Computed values

rev-vdW-DF2//r²SCAN+rVV10 gives the reaction N-H* + WF6 → N-WF5* + HF (first ligand exchange) on (101) face of α-cristobalite (SiO2) bearing 4.9 NH2 per square nanometre (1.63 nm² cell) (remark: not checked against measurements; the surface is metastable, as it has a lower form) a reactant adsorption energy (negative if bound) of -0.71 eV, an E_rxn (non-interacting reactants to non-interacting products) of 0.33 eV, a ΔE from infinitely separated reactants to infinitely separated products for the best of the sites tested of 0.18 eV, a pre-desorption reaction energy E_rxn (vs. separated reactants) of -0.40 eV and a ΔE for desorption of the volatile product of 0.73 eV.

DD-PBE0 gives H interstitial in amorphous In-W-Zn-O (In:W:Zn = 3:1:2) (155-atom sample no. 1, Fermi level at the conduction band minimum, against ½H2) (remark: a learned potential made the glass; the activation energy is too high, to judge by measurements on In-Ga-Zn oxides) a ΔE_f(min) + ΔE_m(long-range) for charge state +1 of 0.93 eV.

LAK ΔSCF on r²SCAN geometries predicts that a Zn atom (neighbours O at 1.86, 1.88 and 1.89 Å; nearest metal Zn at 2.98 Å; 2.13 Å from the defect) at an O vacancy (charge +2; the missing O was bonded to 4 Zn; nearest metals Zn at 1.8 Å, Zn at 2.1 Å, Zn at 2.4 Å, Zn at 2.5 Å and Ga at 3.0 Å) in Ga-Zn-O in the amorphous phase (Ga:Zn at. ratio 1:1) (remark: not checked against measurements; a learned potential made the glass; without the cell's charged background, about 0.2 eV higher per unit of positive charge) has a Zn 2p BE shift vs. mean Zn BE of the defect-free film of 0.38 eV.

LAK on r²SCAN geometries predicts that an O atom (bonded to 3 Zn at 1.85 to 1.89 Å) in In-Zn-O in the amorphous phase (In:Zn at. ratio 1:3) (defect-free, quenched sample 6) (remark: such values missed their lab check; a learned potential made the glass) has a C_Q(¹⁷O) of 4.29 MHz.

PBE0-D3(BJ)//ωB97X-D3(BJ) predicts that the vapor-phase conversion of Ti(CH3)I3 and Al(CH3)3 into Ti(CH3)2I2 and Al(CH3)2I by exchange of ligands (remark: not checked against measurements; the saddle lies below the separated products; a lower saddle may exist) has an activation enthalpy ΔH‡ at 298 K for the singlet pathway from isolated reactants of -14.1 kJ mol⁻¹.

r²SCAN gives Ti-site Ta at the coherently matched interface of TiSi2(001) (C54 structure) with SiO2(0001) (α-quartz, O termination) (one solute atom per 0.59 nm², matched at 1:1 surface cells, rotated by 0.1°, SiO2 strained by -2.9% and -3.4%, with a the shortest axis and c the longest) (remark: not checked against measurements; an idealized interface, with no sites tried inside the SiO2) a solute binding energy at the most stable site relative to a substitutional site in bulk TiSi2, negative if bound of 0.13 eV.

transition-state theory on r²SCAN+rVV10 with PBEsol's prefactor predicts that an individual cobalt adatom on a two-monolayer pseudomorphic nickel film on Cu(111) (remark: not checked against measurements; the added element's arrangement is assumed; only a scale, as the barrier is under 3 kT) has a site-to-site jump frequency per path along the easiest direction at 25 °C of 1.7e+11 s⁻¹, a site-to-site jump frequency per path along the easiest direction at 100 °C of 3.1e+11 s⁻¹, a site-to-site jump frequency per path along the easiest direction at 250 °C of 6.1e+11 s⁻¹ and a site-to-site jump frequency per path along the easiest direction at 400 °C of 8.9e+11 s⁻¹.

r²SCAN gives Ti substituting for Sc at the coincidence interface of Al3Sc(111) with N-terminated WC-type TaN(0001) (substituting on the most compressed Sc site, one solute atom per 0.87 nm², matched at 1:4 surface cells, rotated by 0°, TaN strained by -1.6% and -1.6%) (remark: not checked against measurements; an idealized interface, with no sites tried inside the TaN) a ΔE_seg from a substitutional site in bulk Al3Sc (negative = attractive) of 0.14 eV.

transition-state theory on RPBE//r²SCAN+rVV10 predicts that the etch step (*Ge)(*Si)(*SiH)GeF + HF(g) + H2O(g) → (*Ge)(*Si)GeF2 + *SiH2 + H2O(g) (HF breaking the Ge-Si dimer bond, with H2O as the proton's relay) on Si0.5Ge0.5(100)-(2×1), with one H on each dimer atom (at the Ge that starts bonded to F at 1.77, Si at 2.40, Si at 2.46 and Ge at 2.44 Å, whose 2.46 Å bond breaks, 1.22 nm² cell) (remark: r2SCAN+rVV10 missed its lab check on barriers; one random arrangement of the alloy) has a log10 of the rate constant in s⁻¹ for reaction from the adsorbed state at 25 °C of -16.0, a log10 of the rate constant in s⁻¹ for reaction from the adsorbed state at 250 °C of -4.0 and a log10 of the rate constant in s⁻¹ for reaction from the adsorbed state at 600 °C of 2.4.

HSE06 (partly with r²SCAN force constants) + T-matrix and Boltzmann transport gives interstitial Ni in α-gallium sesquioxide (charge +2, 2 unpaired electrons, no free-carrier scattering, 1e20 defects/cm³) (remark: the same calculation in r2SCAN missed its lab check on dopants that give free carriers; the defect's scattering is probably a little low; leaves out scattering by the defect's spin or reorientation) a mean phonon-defect scattering rate τ⁻¹ at 1.5 THz from the force-constant perturbation V_K alone of 5.0 ns⁻¹, a mean phonon-defect scattering rate τ⁻¹ at 2 THz from the force-constant perturbation V_K alone of 18 ns⁻¹, a mean phonon-defect scattering rate τ⁻¹ at 3 THz from the force-constant perturbation V_K alone of 130 ns⁻¹, a mean phonon-defect scattering rate τ⁻¹ at 4 THz from the force-constant perturbation V_K alone of 150 ns⁻¹, a mean phonon-defect scattering rate τ⁻¹ at 6 THz from the force-constant perturbation V_K alone of 110 ns⁻¹ and a mean phonon-defect scattering rate τ⁻¹ at 8 THz from the force-constant perturbation V_K alone of 190 ns⁻¹.

PBEsol ΔSCF on r²SCAN+rVV10 geometries predicts that an O atom (bonded to O, and to 2 Pt of the surface) of intact adsorbed O2 on bare Pt(111) (coverage 0.94 per nm²) (remark: not checked against measurements) has an O 1s BE shift from O with 2 bonded H neighbors in H2O vapor (WF of the adsorbate-free surface added) of -2.41 eV.

ωB97X-D3(BJ) predicts that the gas-phase ligand exchange Rh(CH2CHCH2)3 + GeH4 → RhH(CH2CHCH2)2 + GeH3CH2CHCH2 has a length of the new rhodium–hydrogen bond in the first reaction product of 1.52 Å, a Mayer bond order (MBO) of the newly formed Rh–H bond in the first product of 0.86, a Hirshfeld atomic charge of rhodium in product 1 of 0.29 e, a new Ge–C bond length in the second product of 1.96 Å, a BO_Mayer(Ge–C) of the new bond in product 2 of 0.98 and a Hirshfeld charge on Ge in the second product of 0.28 e.

r²SCAN on HSE06 geometries predicts that Ni on La's site in hexagonal La2O3 (P-3m1) (charge -2, spin 1/2, about C1 symmetry, nucleus: O with 1 Ni at 2.10 Å and 5 La at 2.58 to 2.84 Å, 2.1 Å from the atom with the most spin) (remark: in a test radical the isotropic part was over 25% off the all-electron value) has a ¹⁷O isotropic hyperfine coupling constant of -33.0 MHz and an A_dip(¹⁷O) (A∥ = A_iso + 2A_dip) of -10.6 MHz.

r²SCAN molecular dynamics predicts that the recoil ejection of ZnF from the surface of rearranged form of amorphous InGaZnO4 with OH, then modified (added HF: 5.2 per nm²) (kick along the outward normal to the group ZnF as a whole with ligands that it shared with its neighbours, which has 3 Zn-O, 1 Zn-F and 1 F-Zn bonds to the surface and whose Zn lies 3.80 Å below the highest atom, 1.16 nm² cell at 0 K, one trajectory after a recoil of 10.98 eV, the departing fragment being the kicked atoms with any ligands that hung on them, less any that have broken away) (remark: may be off, as the trajectory didn't conserve energy well; a learned potential made the glass) has a force pulling the departing fragment back at t = 101.79 fs of 1.23 eV/Å, a force pulling the departing fragment back at t = 124.11 fs of -0.27 eV/Å, a force pulling the departing fragment back at t = 148.11 fs of 1.99 eV/Å, a force pulling the departing fragment back at t = 179.61 fs of -0.80 eV/Å, a force pulling the departing fragment back at t = 212.39 fs of 1.59 eV/Å and a force pulling the departing fragment back at t = 263.39 fs of 0.65 eV/Å.

r²SCAN+rVV10 gives the reaction Al-O + HCl → Al-Cl + H-O of one molecule with one Al-O bond in Al3O3N (amorphous) (at one 1.72 Å bond picked as typical, with the attacked Al bonded to 3 O and 1 N, and the leaving O to 3 Al at angles of 109° and 144° to the bond, in the product) (remark: a learned potential made the glass; other bonds change too; the molecule falls apart with no barrier; the attacked bond doesn't fully break) an Al–O distance (attacked atom to leaving atom) of 1.80 Å, a d(Al–Cl) between the attacked atom and the Cl from the molecule of 2.34 Å, a d(Cl_molecule–H_transferred) of 3.48 Å and a d(O_leaving–H_transferred) of 0.98 Å.

r²SCAN+rVV10 gives an intact Al–O bond close to the Al2SiO5/GaN(0001) interface (1.4 Å into the amorphous Al2SiO5 from interface 1, the Ga face, (0001), of GaN against Al2SiO5, total charge 0, reaction: among the atoms of Al-O + HF, a step that breaks O-H, O-Al, O-Al, Al-F, Al-O and Al-F and forms O-H, Al-O, Al-F and Al-O) (remark: one path at one site in one model; a more direct path may be much lower; an end point may not be fully relaxed; more than one step, with one saddle converged; the path dips below its end; not checked against measurements) an E_TS − E_FS of 0.67 eV.